DFT results

bare bixbyite Y2O3(111), reaction Y(dmae)2* + Hdmae(g) → Y(dmae)3* + H* (on O) (dmae = 2-dimethylaminoethoxide) at a top Y atom (originally bonded to 5 O), 1.94 nm² cell
functional: RPBE//r2SCAN+rVV10
remark: not checked against measurements; a state may be metastable
ligand uptake energy (negative = exothermic): -0.20 eV

α-AlF₃(01-12) decorated with a single added AlF₃ unit, reaction Al* + F* + Htfac(g) → Al(tfac)* + HF(g) (tfac = trifluoroacetylacetonate) at the added Al atom (originally bonded to 5 F), 1.92 nm² slab cell
functional: HSE06-D3(BJ)//r2SCAN+rVV10
remark: not checked against measurements; a state may be metastable
ligand uptake energy (negative = exothermic): -0.42 eV